Simulation summary

According to DFT-PBEsol, hcp Ni (P63/mmc) has a lattice constant a of 2.445 Å and a c of 4.021 Å. In the lab, it shows a = 2.5, c = 4.09 Å (α, hcp).

At the r²SCAN+rVV10 level, a W-for-In substitution in indium pyrosilicate (Fd-3m, cubic) (1 out of 8) (remark: doubtful: the moment doesn't fit the electron count, so bands are partly filled on this k-mesh) shows a net spin magnetic moment per cell of 1.111 μB and a maximum spin magnetic moment on a single atom of 0.634 μB.

According to SevenNet-l3i5 (machine-learned potential), the (10-11) surface of CoAs2O6 (P-31m) (9.1 Å film) (remark: not the ground state) has a surface energy σ of 0.69 J m⁻².

At the DFT-PBEsol level, an Ag-for-Zr substitution in zirconium(IV) oxide (Pca2₁, orthorhombic) (1 out of 8) shows a computed largest spacing between adjacent energy levels near the Fermi level of 2.723 eV and a computed highest occupied to lowest unoccupied eigenvalue gap of 0.198 eV. Experiment gives undoped ZrO2 (phase not stated) a band gap of 5.8 eV (indirect).

At the BEEF-vdW level, In1 Pt1 Ti1 (P-62m, hexagonal) shows a net magnetic moment μ of 0.15 μB per atom.

At the DFT-HSE06 level, a (110)-oriented Ba1 Cu4 P2 surface (C2/m, monoclinic) (t_film = 3.8 Å) (remark: doubtful: it includes the strain energy of another functional's geometry) shows a surface energy σ of 0.79 J m⁻².

According to DFT-PBEsol, a neutral Nb-on-Ag antisite in Ag1 Co3 Nb2 (Ama2, orthorhombic) (36-site supercell, all Δμ = 0 relative to the elemental phases) has a defect formation enthalpy ΔHf of -1.34 eV.

According to PET-OMat-S (machine-learned potential), Co3 Ni3 Pd2 (R3m, rhombohedral) (remark: without LO-TO splitting) has an ω_max(Γ) of 278 cm^-1.

At the DFT-PBEsol level, a (10-10)-oriented Al1 Ga2 Zr6 surface (P-62m, hexagonal) (t_film = 6.5 Å) shows an electron work function of 3.67 eV.

At the HISS level, a (10-10) film of Y3PSe2 (about 14 Å thick ({211} on the underlying cubic axes), with La for the outermost Y) shows a mean density of states in a window of roughly ±0.2 eV centred on EF of 0.310 states/eV per atom.

At the r²SCAN+SOC level, HfIrSn (F-43m) (remark: doubtful: it includes the strain energy of another functional's geometry) shows an E_form of -0.79 eV per atom.

According to DFT-PBEsol, a (10-10)-oriented Mg₂Lu Laves phase surface (t_film = 5.1 Å) has a surface energy σ of 0.97 J m⁻².

According to DFT-r2SCAN, a neutral vacant Ga site in As1 Ga1 In2 P2 (Cm, monoclinic) (36-site supercell) has a mean radial shift ⟨Δr⟩ of the defect's first neighbours (negative if inward) of -0.130 Å and a largest displacement of a host atom of 0.360 Å.

According to HISS+SOC, a (11-20)-oriented Cu1 P1 Sr1 surface (P-6m2, hexagonal) (t_film = 6.1 Å) has a computed bandgap of 1.07 eV.

According to DFT-PBEsol, In1 Pu2 Rh2 (P4/mbm, tetragonal) has a volume per atom of 20.2 Å^3/atom.

According to DFT-r2SCAN, In3 Ni2 (P-3m1, trigonal) has a mean density of states in a window of roughly ±0.4 eV centred on EF of 0.332 states/eV per atom.

At the PET-OMat-S (machine-learned potential) level, ordered ZnSe₀.₂₅S₀.₇₅ (Cm, monoclinic) shows a bulk modulus B of 64 GPa.

According to SOGGA, Ca8AuBi5 (I-4) (remark: doubtful: it includes the strain energy of another functional's geometry) has an E_form of -0.83 eV per atom.

At the DFT-r2SCAN level, Ni9 Sb1 Si2 (P4/mmm, tetragonal) shows a lattice constant a of 3.556 Å and a c of 10.55 Å.

At the TM level, Al1 Ir1 Ru3 Ta3 (I4mm, tetragonal) shows a mean density of states in a window of roughly ±0.4 eV centred on EF of 0.583 states/eV per atom.

At the BEEF-vdW level, a film with its surfaces parallel to the (010) planes of Rh3 Sc1 Y2 (parent-cubic {110} orientation, thickness of about 14 Å, with replacement of the outermost rhodium by cobalt) shows an electron work function of 3.42 eV.

According to PBEsol+D3(BJ), Ga14Al2SiAs15 (C2) has a computed largest spacing between adjacent energy levels near the Fermi level of 0.658 eV and a computed highest occupied to lowest unoccupied eigenvalue gap of 0.000 eV.

At the MACE-MPA-0 (machine-learned potential) level, a Cd-for-Zn substitution (12-fold site) in Ba1 Si2 Zn6 (P4/mmm, tetragonal) (1 out of 24) (remark: doubtful: it relaxed to a cell whose proportions differ from the given one's by over 8%) shows a substitution energy of 0.05 eV.

At the DFT-r2SCAN level, an In-for-Si substitution in Ge2 Si1 Ti5 (Fmmm, orthorhombic) (1 out of 4) shows a lattice constant a of 9.422 Å, a cell length b of 9.422 Å, a c of 11.62 Å, a ⟨d⟩ from the doped site to its 10 NNs of 2.867 Å and a relative change in mean atomic volume of 1.915 %.

According to DFT-PBEsol, a (100)-oriented Cr1 Mn1 O8 Sb2 surface (Cmmm, orthorhombic) (t_film = 9.6 Å) (remark: not the ground state; doubtful: this method may have relaxed the cell to another structure than the given one) has a net magnetic moment μ of 0.36 μB per atom.

According to DFT-r2SCAN, a neutral vacant Mn site in Ga1 Mn1 Pd2 (P4/mmm, tetragonal) (32-site supercell, all Δμ = 0 relative to the elemental phases) has a defect formation enthalpy ΔHf of 0.97 eV.

At the r²SCAN+SOC level, an Ag-for-Al substitution in MoSi2-type Au₂Al (I4/mmm, tetragonal) (1 out of 9) (remark: doubtful: it includes the strain energy of another functional's geometry) shows a substitution energy of 1.19 eV.

According to DFT-r2SCAN, the (100) surface of SrCuIn3 (I4mm) (4.5 Å film) has a mean nearest-neighbor separation of 2.731 Å, a slab thickness d between the centres of the outermost atoms of 2.696 Å and a minimum distance between any two atoms of 2.599 Å.

According to HSE12s+SOC, a (100)-oriented In1 Pt2 Sb1 Sr1 surface (P2₁/m, monoclinic) (t_film = 9.4 Å) has an electron work function of 3.91 eV.

According to DFT-PBEsol, a neutral In-on-P antisite (4-fold site) in B1 In2 N1 P2 (P3m1, trigonal) (24-site supercell) has a mean density of states in a window of roughly ±0.4 eV centred on EF of 0.164 states/eV per atom.

According to rVV10, Sc substituting for Mo (site 2 of 3) in MoTe2 (P-6m2) (1 in 12) (remark: doubtful: the moment doesn't fit the electron count, so bands are partly filled on this k-mesh) has a net spin magnetic moment per cell of 1.756 μB and a maximum spin magnetic moment on a single atom of 0.552 μB.

At the r²SCAN+rVV10 level, a neutral vacant As site (site 2 of 4) in Al1 As4 Ga4 Sb1 (R3m, rhombohedral) (30-site supercell, all Δμ = 0 relative to the elemental phases) (remark: doubtful: it includes the strain energy of another functional's geometry) shows a defect formation enthalpy ΔHf of 4.53 eV.